Calculated properties

CHGNet 0.3.0 (machine-learned potential) run on Cd5 S6 Zn1 (space group P3m1), biaxial ε∥ = +1%, (0001) plane finished: volume = 25.4 Å³/atom